DFT results

According to rev-vdW-DF2, Cl_Si in Mo3Si(110) (Si-terminated, top-plane site) (structural relaxation displaces chlorine from the site) (remark: this method missed its lab check on pure metals) has a substitution energy (Cl taken from gaseous HCl minus ½ H2, Si returned to solid Si) of 0.49 eV and a segregation energy (from the like site 3.2 Å deep, negative if this site is favored) of -4.51 eV.